Task: estimate the BEEF-vdW result for a (110) film of Fe4IrAl5 (about 8 Å thick).
Answer: net magnetization 0.5 μB per atom

Q: What does optB88-vdW give for the (010) facet of CoFe$_4$ (No. 69) (thickness t = 4.0 Å)?
A: The net magnetization is 2.4 μB per atom.

Q: What does GGA-PBEsol give for Cr$_2$MnV (No. 216)?
A: The net magnetization is 0.0 μB per atom.

Task: estimate the DFT-LDA result for Br$_6$Mg$_2$Ni (No. 12).
Answer: net magnetization 0.2 μB per atom

Q: What does WC give for O$_8$V$_3$W (No. 71)?
A: The net magnetization is 0.4 μB per atom.

Q: What does HSE06 hybrid DFT give for the (10$\bar{1}$0) facet of NiRh$_2$ (No. 164) (thickness t = 4.6 Å)?
A: The net magnetization is 1.1 μB per atom.

Task: estimate the HSE06 hybrid DFT result for As$_2$CaCo$_4$ (No. 136) (remark: doubtful: the cells may be in different spin or electronic states, so their differences needn't come from the stated change).
Answer: net magnetization 1.0 μB per atom

Q: What does HSE06 hybrid DFT give for Co$_3$Cu$_5$ (No. 10)?
A: The net magnetization is 0.7 μB per atom.

Task: estimate the PBEsol+SOC result for As$_4$Co$_4$Fe$_2$MnTa (No. 6).
Answer: net magnetization 0.8 μB per atom

Q: What does vdW-DF give for the (010) facet of monoclinic AsFeO$_4$ (thickness t = 12.2 Å) (remark: not the ground state)?
A: The net magnetization is 0.8 μB per atom.

Q: What does WC give for the (110) facet of GaMn$_2$Mo (No. 123) (thickness t = 8.4 Å) (remark: doubtful)?
A: The net magnetization is 1.1 μB per atom.

Q: What does HSE06 hybrid DFT give for a film, in (100) orientation, of Fe$_{10}$Si (approximately 10 Å thick, with Co on the outermost Fe sites)?
A: The net magnetization is 2.5 μB per atom.